Formula & Space group & System & Functional & Remark & Result \\
\hline
monoclinic HfO$_2$ & P2$_1$/c, no. 14 & defect pair of substitutional Ca on the Hf site and an interstitial Li atom, charge 0, spin 1/2, about C1 symmetry, nucleus: O with 3 Hf at 2.11 to 2.15 Å and 1 O at 2.29 Å, 2.29 Å from the atom with the most spin & DD-PBE0 on HSE06 geometries & this charge is never the stable one & isotropic ¹⁷O hyperfine coupling a -54.3 MHz; axial ¹⁷O hyperfine coupling b (A∥ = a + 2b) -62.7 MHz; quadrupole coupling eQVzz/h of ¹⁷O -6.17 MHz; net spin on the atom (in its Voronoi cell) 0.385 electrons \\
alpha-Al$_2$O$_3$ & R$\bar{3}$c, no. 167 & defect pair of substitutional Ca on the Al site and substitutional La on the Al site, charge 0, spin 1/2, about C1 symmetry, nucleus: O with 4 Al at 1.85 to 1.99 Å, 2.58 Å from the atom with the most spin & r2SCAN on HSE06 geometries & in a test radical the isotropic part was over 25% off the all-electron value & isotropic ¹⁷O hyperfine coupling a -4.03 MHz; axial ¹⁷O hyperfine coupling b (A∥ = a + 2b) -4.81 MHz \\
monoclinic ZrO$_2$ & P2$_1$/c, no. 14 & defect pair of substitutional Hf on the Zr site and a native O interstitial, charge +1, spin 1/2, about C1 symmetry, nucleus: O with 1 O at 1.37 Å, 2 Zr at 2.19 to 2.30 Å and 1 Hf at 2.36 Å, 1.37 Å from the atom with the most spin & PBEsol on HSE06 geometries & this charge is never the stable one & isotropic ¹⁷O hyperfine coupling a -9.62 MHz; axial ¹⁷O hyperfine coupling b (A∥ = a + 2b) -29.9 MHz; quadrupole coupling eQVzz/h of ¹⁷O -14.3 MHz; net spin on the atom (in its Voronoi cell) 0.163 electrons \\
periclase (MgO) & - & defect pair of substitutional Li on the Mg site and substitutional N on the O site, charge +1, spin 1/2, about C1 symmetry, nucleus: O with 6 Mg at 2.09 to 2.14 Å, 2.79 Å from the atom with the most spin & r2SCAN on HSE06 geometries & this charge is never the stable one; in a test radical the isotropic part was over 25% off the all-electron value & isotropic ¹⁷O hyperfine coupling a -1.77 MHz; axial ¹⁷O hyperfine coupling b (A∥ = a + 2b) -2.84 MHz \\
HfZrO4 & Pc & Al on Hf's site next to W on Hf's site, polar orthorhombic phase, Hf and Zr in alternate (001) planes, charge -2, spin 3/2, about C1 symmetry, nucleus: O with 1 Al at 1.87 Å and 2 Zr at 2.01 to 2.15 Å, 3.06 Å from the atom with the most spin & r2SCAN on HSE06 geometries & in a test radical the isotropic part was over 25% off the all-electron value & isotropic ¹⁷O hyperfine coupling a -5.50 MHz; axial ¹⁷O hyperfine coupling b (A∥ = a + 2b) -1.40 MHz \\